Computed values

ωB97X-D3(BJ) predicts that the transition state of the gas-phase abstraction Ir(acac)(cod) + OH → Ir(CH3C(O)CHC(CH2)O)(cod) + H2O (doublet path; acac: acetylacetonate, cod: 1,5-cyclooctadiene) has a magnitude of the imaginary frequency of 1115 cm-1, a Ir-O distance (additional bond between the two reactants) of 2.12 Å, a Ir-O Mayer bond order (additional bond between the two reactants) of 0.52, a total Hirshfeld charge on the first reactant's atoms of 0.09 e and a net spin population on the first reactant's atoms of 0.98.

rev-vdW-DF2 gives dissociation of adsorbed CH3C(CH3)CH3 into CH3C(CH2)CH3* and H* on Al-terminated RuAl(100) a C-H distance in the transition state (breaking bond) of 1.80 Å, a magnitude of the transition state's imaginary frequency (rigid slab) of 506 cm-1, a net Bader charge on the adsorbate in the transition state of -0.84 e and a zero-point correction to the forward barrier of -0.14 eV.

r²SCAN-D4//PBE0-D3(BJ) gives the gas-phase reaction Al(CH3CH(CH2)CH3)3 → AlH(CH3CH(CH2)CH3)2 + CH3C(CH2)CH3 (remark: the same calculation in ωB97M-V missed its lab check on main-group barriers; the saddle lies below the separated products) an activation enthalpy at 298 K (one step) of 86.5 kJ/mol.

r2SCAN predicts that aluminium oxide (R-3c, No. 167) (corundum-type, under pure shear stress along [0-111] on (01-12)) has a true shear stress (at 1.4% shear strain) of 2.73 GPa, a true shear stress (at 3.5% shear strain) of 6.81 GPa, a true shear stress (at 7% shear strain) of 13.6 GPa, a true shear stress (at 10.5% shear strain) of 20.2 GPa, a true shear stress (at 14% shear strain) of 26.2 GPa and a true shear stress (at 17.5% shear strain) of 30.7 GPa.

r²SCAN on r²SCAN+rVV10 geometries predicts that a C atom (in C9H15Pt; bonded to H, 2 C and Pt, and to Ir of the surface) of the adsorbed product of the step Pt(MeCp)Me3 → C9H15Pt* + H* (Pt(MeCp)Me3 dissociates at a C-H bond of the ring's methyl) on Ir(111), with a quarter layer of O in fcc hollows (2×2) (coverage 0.98 per nm²) (remark: the product may have lower forms) has a Bader charge of C (ground state) of -0.17 e, a Bader charge of C (with the core hole, counting its charge) of -1.14 e and an adsorbate's gain of Bader electrons with the core hole (which overstates the charge transfer) of 0.71.

HSE06 predicts that N on O's site in monoclinic ZrO2 (P21/c) (on the 4e site with 3 Zr + 1 O neighbours at a mean 2.21 Å) (remark: a charge may not be stable; the host's gap may be too narrow; not checked against measurements) has a transition level above valence band (+1/0) of 2.02 eV, a transition level below conduction band (+1/0) of 3.25 eV, a transition level above valence band (0/-1) of 2.06 eV and a transition level below conduction band (0/-1) of 3.21 eV.

r²SCAN ΔSCF on r²SCAN+rVV10 geometries gives an O atom (bonded to C, and to Si of the surface) of intact adsorbed CO on beta-Si3N4 (0001) (clean surface) (surface coverage 0.67 nm⁻²) (remark: not checked against measurements; the surface is metastable, as it has a lower form; less sure, as electrons probably drifted into a level that the hole pulls down) a core-level O 1s binding-energy shift (relative to O bonded to C in gaseous CO) of -4.13 eV and a final-state (screening) part of the O 1s shift (relative to O bonded to C in gaseous CO) of -3.69 eV.

r²SCAN+rVV10//rev-vdW-DF2 gives the (211) surface of NiAl (Pm-3m) (remark: not checked against measurements) a surface energy of 2.41 J/m².

one-shot HSE06 on r²SCAN+rVV10 orbitals and geometries gives an unsupported 5-cation-layer Hf0.5Zr0.5O2 (111) slab cleaved from the monoclinic P21/c phase (ordering: alternating Hf/Zr planes, biaxial strain: +3%, adsorbates: none) (remark: not checked against measurements; the k-mesh can miss a band edge) an ionisation energy (mean of both faces) of 7.77 eV, an electron affinity (mean of both faces) of 2.33 eV and a computed band gap (counting any surface states) of 5.44 eV.

HSE06 on r²SCAN geometries predicts that a Zn atom (bonded to 4 O at 1.92 to 2.02 Å) in InGaZnO4 (amorphous, low density, 4.75 g/cm³) (pristine structure from quench run 5) (remark: such values missed their lab check; a learned potential made the glass) has a quadrupole coupling C_Q of ⁶⁷Zn of -6.2 MHz.

DD-r²SCAN gives Hf at the Si position adjacent to a vacancy on the O sublattice in alpha-quartz silicon(IV) oxide (P3_221, No. 154) (net spin moment: 0 μB for charge +2, 1 μB for charge +1, metastable defect configuration for charge +2) (remark: one charge is never the lowest (negative U)) a mass-weighted displacement ΔQ between the charge states (+2/+1) of 10.37 amu^½ Å and a largest displacement of an atom between the charge states (+2/+1) of 1.20 Å.

DD-RSH-CAM gives Sb at the Cd position in wurtzite cadmium(II) sulfide (remark: a charge may not be stable) a transition level above valence band (+3/+2) of 0.71 eV, a transition level below conduction band (+3/+2) of 2.10 eV, a transition level above valence band (+2/+1) of 0.88 eV and a transition level below conduction band (+2/+1) of 1.93 eV.

r²SCAN+rVV10 gives monoclinic (P21/c) HfO2 with Mg on 6.25% of the cation sites and compensating vacancies on 3.12% of the O sites (stress-free, one quasi-random Hf30Mg2O62 cell) a mean Bader charge of Mg of 1.77 e, a mean Bader charge of Hf of 2.72 e and a mean Bader charge of O of -1.37 e.

LAK on r²SCAN geometries predicts that an O atom (bonded to 2 In and 2 Zn; 2.95 Å from the defect) at an O vacancy holding one H (charge -1; as H on metal; the missing O was bonded to 2 In and 1 Zn; nearest metals Zn at 1.8 Å, In at 2.1 Å, In at 2.3 Å, In at 3.3 Å and In at 3.4 Å) in amorphous indium gallium zinc oxide with an atomic ratio of In:Ga:Zn = 2:1:3 (remark: such values missed their lab check; a learned potential made the glass; metals trap two of the electrons, and in HSE06 such forms are almost never as stable as charge +1; includes a lasting rearrangement of the glass) has a quadrupole coupling C_Q of ¹⁷O of -1.87 MHz.

ωB97M-V without VV10//ωB97X-D3(BJ) gives gaseous IrCp(CO)(py) (name: carbonyl(cyclopentadienyl)(pyridine)iridium) (remark: not checked against measurements) a mean static electronic polarizability of 26.1 Å³.

transition-state theory on r²SCAN+rVV10 predicts that the reaction MoOF4 → MoF4* + O* at a full inhibitor layer of acetic acid (bound by AcOH → C2H3O2* + ½ H2; 7.4 per nm²), less one molecule per cell, on bare (110) face of tungsten (10 Pa gas pressure, 1.48 nm² cell) (remark: not checked against measurements; the inhibitors move aside, over an unknown barrier; the product can fall back, so it assumes a further step that takes 1 s; with estimated vibrations) has a log10 of the net rate per site in s⁻¹, ignoring competing reactions (250 °C) of 3.9, a log10 of the net rate per site in s⁻¹, ignoring competing reactions (400 °C) of 3.3 and a log10 of the net rate per site in s⁻¹, ignoring competing reactions (550 °C) of 1.3.

PBE0-D3(BJ) gives the gas-phase reaction CH3C(O)CHO → CH3CO + HCO (remark: not checked against measurements) a reaction enthalpy at 298 K of 296.7 kJ/mol and a reaction entropy at 298 K and 1 bar of 179 J/(mol K).

transition-state theory on optB88-vdW//r²SCAN+rVV10 predicts that pentakis(dimethylamido)tantalum adsorbed on bare TiN(100) (1.16 nm² cell) (remark: not checked against measurements; crowded by its periodic images) has a Arrhenius activation energy of molecular desorption (250 °C) of 1.67 eV, a log10 of the rate constant of molecular desorption in s⁻¹ (150 °C) of 3.8, a log10 of the rate constant of molecular desorption in s⁻¹ (250 °C) of 7.6, a log10 of the rate constant of molecular desorption in s⁻¹ (350 °C) of 10.2 and a log10 of the rate constant of molecular desorption in s⁻¹ (450 °C) of 12.0.

r²SCAN + a Boltzmann size-effect model predicts that intermetallic LiRhAl2 (Fm-3m, No. 225) ((001)-oriented single crystal, current direction [110], completely diffuse boundary scattering at the surfaces) (remark: not checked against measurements; its bulk resistivity comes from a calculation that missed its lab check) has a square-wire resistivity at 295 K (5 nm wide) of 25.2 μΩ cm, a square-wire resistivity at 295 K (10 nm wide) of 16.7 μΩ cm and a square-wire resistivity at 295 K (20 nm wide) of 12.4 μΩ cm.

DD-PBE0 on HSE06 geometries gives Al on Ga's site next to a vacancy of Ga in wurtzite GaN (P63mc) (charge 0, spin 3/2, about Cs symmetry, nucleus: Ga with 4 N at 1.91 to 1.96 Å, 3.83 Å from the atom with the most spin, mean of 2 alike) (remark: the isotropic part lacks core polarization) an isotropic ⁶⁹Ga hyperfine coupling a of -29.2 MHz and an axial ⁶⁹Ga hyperfine coupling b (A∥ = a + 2b) of 0.38 MHz.

transition-state theory on r²SCAN+rVV10 predicts that the reaction Si-O + HCl → Si-Cl + H-O of one molecule with one Si-O bond in organosilicate glass (SiCOH) with CH3/Si = 1 (Si22C22O33H66 model) (at one 1.65 Å bond in a bridge with Si–O–Si angle 128°, chosen for an energetically low product, nearest neighbours 3 O and 1 C for the attacked Si and 2 Si for the leaving O) (remark: not checked against measurements; the glass is a bond-switching model; rough, as the saddle's unstable mode wasn't resolved; no tunnelling or back reaction) has a log10 of the prefactor in s⁻¹ (including the zero-point term, 900 °C) of 11.6.

r²SCAN-D4/SMD//B3LYP-D4 with no outer waters and a literature proton hydration energy predicts that the acid dissociation [AuCl3(H2O)] ⇌ [AuCl3(OH)]⁻ + H⁺ in water (remark: the same calculation in ωB97M-V/SMD missed its lab check; the method's mean absolute error on like measurements is 4.0 log units) has a pKa at 25 °C of -3.8.

r2SCAN gives a Zn atom (neighbours O at 1.89, 1.96 and 2.06 Å; H at 1.63 Å; nearest metal Zn at 2.79 Å; 1.63 Å from the defect) at interstitial H (charge 0; as H on metal; nearest metals Zn at 1.6 Å, Zn at 1.8 Å, Zn at 2.4 Å, Zn at 3.2 Å and Zn at 3.3 Å) in amorphous indium gallium zinc oxide with an atomic ratio of In:Ga:Zn = 5:1:6 (remark: a learned potential made the glass; the structure isn't a minimum in HSE06; this form is never the stable one in HSE06) a net s spin on the atom (in its PAW sphere) of 0.007 electrons, a net p spin on the atom (in its PAW sphere) of 0.024 electrons and a net d spin on the atom (in its PAW sphere) of 0.024 electrons.

scalar-relativistic MP2 predicts that an isolated pair of neutral He and Si atoms (lowest electronic state found, relative to the separate atoms) (remark: not checked against measurements) has an interaction energy (0.6 Å apart) of 66.64 eV, an interaction energy (0.7 Å apart) of 39.57 eV, an interaction energy (0.8 Å apart) of 23.70 eV, an interaction energy (0.9 Å apart) of 14.38 eV, an interaction energy (1 Å apart) of 8.882 eV and an interaction energy (1.1 Å apart) of 5.632 eV.

HSE06//r²SCAN+rVV10 gives initially bare Ge(100), with buckled dimers (p(2×2)), after adsorbing 3.1 HBr per nm² (1.28 nm² cell) (remark: r2SCAN+rVV10 missed its lab check on level shifts) a shift of the vacuum level from the unmodified surface (against the potential deep in the slab) of 0.83 eV.

r²SCAN+rVV10 predicts that one Hf atom on free-standing pristine hexagonal bilayer SiO2 (remark: not checked against measurements; a trap on the path costs more to leave; assumes that the spin changes freely) has a barrier to pass through the sheet from where it lands of 2.28 eV.

one-shot HSE06 on r²SCAN+rVV10 orbitals and geometries gives a free-standing (001) film of 4 cation layers cut from monoclinic (P21/c) HfO2 (with 2 × (O replaced by 2 F) on each face per 26 Å² cell) (remark: not checked against measurements) a surface energy (mean of both faces, relative to the crystal and free HF and H2O at 0 K) of -0.96 J/m², an energy relative to the bulk monoclinic (P21/c) phase and free HF and H2O at 0 K of -396.0 meV per cation, an energy change from the bare film (per O replaced by 2 F, taking up HF and giving off H2O, negative if favorable) of -2.101 eV and a change in ionisation energy from the bare film (from the bulk band edge, mean of both faces) of 1.70 eV.

ωB97X-D3(BJ) predicts that gaseous TaF5(SMe2) (name: (dimethyl sulfide)pentafluorotantalum) has a largest F-Ta-S angle of 178 degrees.

HSE06 on r²SCAN geometries gives an O atom (bonded to 4 In; 2.46 Å from the defect) at an O vacancy holding two H (charge 0; as two H on metals; the missing O was bonded to 3 In; nearest metals In at 1.9 Å, In at 2.2 Å, In at 2.3 Å, Zn at 2.9 Å and Zn at 3.2 Å) in amorphous indium gallium zinc oxide with an atomic ratio of In:Ga:Zn = 4:2:3 (remark: such values missed their lab check; a learned potential made the glass) a quadrupole coupling C_Q of ¹⁷O of 3.33 MHz.

LAK on r²SCAN geometries predicts that a Ga atom (with a share of the trapped electrons; neighbours O at 1.87, 1.89 and 1.90 Å; nearest metal In at 2.57 Å; 3.64 Å from the defect) at interstitial H (charge -1; as a hydroxyl; nearest metals Ga at 2.3 Å, In at 2.7 Å, Ga at 2.9 Å, In at 2.9 Å and Ga at 2.9 Å) in amorphous indium gallium zinc oxide with an atomic ratio of In:Ga:Zn = 2:2:1 (remark: such values missed their lab check; a learned potential made the glass; metals trap two of the electrons, and in HSE06 such forms are almost never as stable as charge +1) has a quadrupole coupling C_Q of ⁷¹Ga of -22.9 MHz and a field-gradient asymmetry η of 0.44.

PBEsol predicts that Ti_Si at the (131) twin boundary in C54 TiSi2 (one antisite atom per 0.73 nm², with a the shortest axis and c the longest) (remark: not checked against measurements) has a Rice-Wang change in the work of separation per antisite atom (negative if embrittling) (antisite atom left where the cleavage finds it) of 0.11 eV.

PBEsol (partly with r²SCAN force constants) + T-matrix and Boltzmann transport predicts that P at the Ga position in cubic gallium(III) antimonide (neutral defects at 1e20 cm⁻³) (remark: the same calculation in r2SCAN missed its lab check; rough, as its electronic state depends on the k-points; the host's gap nearly or wholly closes in this functional; the force constants are rough) has a mean phonon-defect scattering rate (0.5 THz) of 1.1 ns⁻¹, a mean phonon-defect scattering rate (1 THz) of 82 ns⁻¹, a mean phonon-defect scattering rate (1.5 THz) of 58 ns⁻¹, a mean phonon-defect scattering rate (2 THz) of 38 ns⁻¹ and a mean phonon-defect scattering rate (3 THz) of 12 ns⁻¹.